Calculated properties

According to optB86b-vdW, a bilayer of BiTeBr (Br-Bi-Te from the bottom) on BiTeBr (Te-Bi-Br from the bottom) in AbC AbC stacking (sites labeled bottom to top, uppercase for anions and lowercase for cations) (remark: not checked against measurements) has a rigid-layer shear mode frequency of 12.3 cm^-1 and a wavenumber of the rigid-layer breathing mode of 21.5 cm^-1.
At the optB86b-vdW level, a bilayer of GaSe-type GaInTe2 (Te-In-Ga-Te from the bottom) on GaSe-type GaInTe2 (Te-Ga-In-Te from the bottom) in AbbA BaaB stacking (sites labeled bottom to top, uppercase for anions and lowercase for cations) (remark: not checked against measurements) shows a rigid-layer shear mode frequency of 11.6 cm^-1 and a wavenumber of the rigid-layer breathing mode of 21.7 cm^-1.
According to optB86b-vdW, an antiparallel bilayer of GaSe-type AlSe in AbbA BaaB stacking (sites labeled bottom to top, uppercase for anions and lowercase for cations) (remark: not checked against measurements) has a rigid-layer shear mode frequency of 14.3 cm^-1 and a wavenumber of the rigid-layer breathing mode of 30.4 cm^-1.